Computed values

| Crystal | System | Theory | Remark | Result |
|---|---|---|---|---|
| Cl loss from SiCl2I* to give SiClI* and Cl* on the Si-terminated (210) facet of TiSi (axis convention b < c < a) | - | r2SCAN+rVV10//rev-vdW-DF2 | not checked against measurements | reaction energy E_rxn, non-interacting separate adsorbates -0.10 eV |
| InGaZnO4 (amorphous, quench rate = 3 K/ps) | O atom (bonded to 1 In and 3 Zn; 3.05 Å from the defect) at an O vacancy (charge +2; the missing O was bonded to 2 In and 1 Ga; nearest metals In at 2.5 Å, In at 2.6 Å, Ga at 2.6 Å, Ga at 3.2 Å and Zn at 3.2 Å) | r²SCAN | such values missed their lab check; a learned potential made the glass | ¹⁷O C_Q 3.58 MHz; electric-field-gradient (EFG) asymmetry η 0.16 |
| α-quartz silica | defect pair of As substituting for Si and a vacancy on the O sublattice, total spin moment of 0 μB in the +1 charge state and 1 μB in the 0 charge state, with a metastable structure in the 0 charge state | HISS | this method missed its lab check | E(+1/0) - E_VBM 5.89 eV; E_CBM - E(+1/0) 3.08 eV |
| heavily doped Si (Fd-3m) with Ge substituting for 1.56% of the host atoms (7.7×10²⁰ cm⁻³) | periodic dopants in the neutral charge state, lattice vectors of the r2SCAN-relaxed undoped host, spin-orbit effects omitted | r²SCAN | not checked against measurements | electron–dopant scattering potential (rms matrix element × cell volume) for states 0.58 Å⁻¹ apart and 0.04 eV from the band edge 12 eV Å³ |